Computed values

compound	case	method	remark	result
bare W(110)	surface W atom (bonded to 10 W, and to Cl and Mo of the adsorbate; level with the adsorbate-free surface's top heavy atom; one of 2 alike) beside reacted MoO2Cl2 (split into ClMoO2 (on W) and Cl (on W)), coverage 0.88 per nm²	r2SCAN on r2SCAN+rVV10 geometries	other products may be lower	ground-state Bader charge of W 0.12 e; final-state Bader charge of W, including the core-hole charge -0.47 e; spread of the W 4f7/2 initial-state shifts across like atoms (highest minus lowest) 0.29 eV
α-cristobalite SiO$_{2}$(101) surface with 4.9 single silanol groups per nm²	W atom (bonded to O and 4 F, and to O of the surface) of intact adsorbed WOF4, coverage = 0.61/nm2	r2SCAN on r2SCAN+rVV10 geometries	less sure, as electrons probably drifted into a level that the hole pulls down	final-state Bader charge of W, including the core-hole charge 3.11 e; core-hole-induced increase in the adsorbate's Bader electron count (overestimates CT) 0.17